The reaction I* + H* → HI(g) (recombinative desorption) at two bonded surface atoms (Si-I and Ge-H) on otherwise hydrogen-covered (110) surface of silicon (in-plane supercell area of 1.25 nm²) was studied in r2SCAN+rVV10 (remark: the saddle may be that of another motion), where its zero-point vibrational energy correction to the activation barrier equals -0.08 eV. The reaction O-H* + La(iPrCp)3 → O-La(iPrCp)2* + iPrCpH (first ligand exchange) on (101)-oriented alpha-cristobalite SiO2 with a silanol number of 4.9 OH/nm2 (all single silanols) (in-plane supercell area of 1.63 nm²) was studied in r2SCAN+rVV10 (remark: crowded by its periodic images), where its zero-point energy correction to the activation barrier from the adsorbed state equals -0.14 eV and its ZPE contribution to the barrier height measured from the separated reactants equals -0.13 eV. Within r2SCAN+rVV10, the etch step CF3I(g) → CF2 (on 1 Al) + F (on 1 Al) + I (on 1 Al), where the CF2 is held only through its F, with no bond from its C to the surface (CF3I breaking its C-I bond) on bare AlN(10-10) slab (simulation cell of 0.93 nm²) is found to have a ZPE correction to the activation energy from the adsorbed state of -0.04 eV, a zero-point vibrational energy (ZPVE) contribution to the transition state energy relative to isolated reactants of -0.03 eV and a zero-point energy term in the adsorption energy of the pre-reaction complex of 0.01 eV. The reaction SiH2I2(g) → SiH2I* + I* (dissociative adsorption; SiH2I goes to the Si rest atom and I to the Si adatom) at an adatom and the nearest rest atom (bare Si and bare Si) on clean Si(111) 2×2 surface with Si adatoms (A = 1.54 nm² per surface cell) was studied in r2SCAN+rVV10, where its zero-point energy correction to the activation energy from the adsorbed state equals -0.01 eV, its zero-point vibrational energy (ZPVE) correction to the TS energy, relative to the separated reactants equals -0.01 eV, its ZPE shift of the initial-state adsorption energy (before reaction) equals 0.01 eV and its ΔZPE of reaction (separated reactants → product) equals 0.03 eV. Within r2SCAN+rVV10, the reaction CH3* + H* → CH4(g) (recombinative desorption) at the two atoms of one dimer (C-CH3 and C-H) on otherwise H-terminated diamond(001)-(2×1) surface (A = 1.01 nm² per surface cell) (remark: the saddle covers only part of the step) is found to have a ZPE correction to Ea of -0.32 eV. The reaction N-SiH2(NEt2)* + NH3 + NH3 → N-SiH2(NH2)* + HNEt2 + NH3 (co-reactant's ligand exchange; following N-H* + SiH2(NEt2)2 → N-SiH2(NEt2)* + HNEt2; the grafted Si is bonded to one NH of the surface) on β-Si3N4(0001) surface with 6.0 NH2/nm² and 6.0 NH/nm² (in-plane supercell area of 1.50 nm²) was studied in r2SCAN+rVV10, where its zero-point energy correction to the activation barrier from the adsorbed state equals -0.01 eV, its ZPE contribution to the barrier height measured from the separated reactants equals 0.10 eV, its zero-point correction to the co-adsorption energy of both molecules before reaction equals 0.11 eV and its change in zero-point energy from isolated reactants to isolated products equals 0.05 eV. Within r2SCAN+rVV10, the reaction SiCl3* + H* → SiCl2* + HCl(g) (elimination from an adsorbed fragment; the group's Cl leaves with the other site's H, and its Si atom bonds to that site) at neighbouring atoms of two dimers in one row (Ge-SiCl3 and Ge-H) on otherwise H-terminated Ge(001)-(2×1) (A = 2.56 nm² per surface cell) is found to have a ZPE correction to Ea of -0.11 eV and a change in the reaction energy on including ZPE, with the products fully separated of -0.06 eV. Within r2SCAN+rVV10, the reaction N2H4(g) + CH3* → N2H3* + CH4(g) (exchange with a surface group; the molecule's H atom bonds to the surface group's C atom, and the rest of the molecule stays on the surface) at a surface Ga atom on otherwise clean GaN(10-10) (a neighbouring N bears H, 1.32 nm² cell) is found to have a zero-point energy correction to the activation energy from the adsorbed state of -0.13 eV, a zero-point vibrational energy (ZPVE) correction to the TS energy, relative to the separated reactants of -0.06 eV, a ZPE shift of the initial-state adsorption energy (before reaction) of 0.07 eV and a zero-point vibrational energy (ZPVE) correction to the reaction energy between separated reactants and separated products of -0.01 eV.